Ge(SeO3)2 [P21/c, no. 14] | r²SCAN | elastic shear modulus: 29 GPa | Young's modulus E: 72 GPa
BaCe(PO4)2 [C2/m] | the Bethe-Salpeter equation (on r²SCAN's bands) | BSE-calculated electron–hole binding energy of the lowest-lying spin-singlet exciton: 1.402 eV | energy of the first bright exciton relative to the lowest singlet exciton: 306 meV | energy difference ΔE between the first non-dark singlet state and the lowest singlet state: 289 meV | total oscillator strength of the lowest bright exciton: 0.11 per nm³ | oscillator strength f of the lowest-energy bright exciton, maximized over light polarization: 0.3 per nm³ | exciton singlet–triplet splitting: 48.9 meV
Ta2Ni3Ga(11-20) [P63/mmc, no. 194] | r²SCAN | surface energy γ: 2.43 J m-2
CrAl7 [Fm-3m, no. 225] | r²SCAN | average Al 2p3/2 screening shift: 0.04 eV
BaPb2Bi2 [R-3m, no. 166] | r²SCAN+rVV10 | magnetic moment per atom: 0.00 μ_B/atom
SrHf3N4 [P63/mmc, no. 194] | PBEsol | V/N: 12.6 Å³ per atom
Ho4HfIr5 [P4/mmm, no. 123] | r²SCAN | bulk elastic modulus: 159 GPa
Pt2Mo-type MoNi2 [Immm, no. 71] | G₀W₀@r²SCAN | G0W0 quasiparticle lifetime of electrons 2 eV above the Fermi level: 5.9 fs | hot-electron inelastic mean free path at 2 eV calculated with G0W0: 3.0 nm | hot-electron inelastic mean free path at 5 eV calculated with G0W0: 1.7 nm | G0W0 hole lifetime at 2 eV: 4.5 fs | inelastic scattering length of holes at 2 eV in the G0W0 approximation: 1.0 nm
BaFeF4(041) [Cmc21, no. 36] | r²SCAN+rVV10 (remark: may be polar) | surface energy γ: 0.62 J m-2
ThHf2N4 [Pnma] | HSE06 | calculated Eg^dir: 1.08 eV | calculated E_gap with SO coupling: 1.07 eV | crystallographic density Dx: 11.64 g/cm^3 | energy relative to competing phases: 28 meV atom⁻¹
Ca2HfO4 [Pbam, no. 55] | r²SCAN | maximum directional lattice thermal conductivity at room temperature from the Boltzmann transport equation with r2SCAN: 14.84 W/(m K)
AgReO4 [I41/a] | r²SCAN | heat of formation: -1.41 eV/atom [observed: formation enthalpy = -176 kcal/mol (298 K)]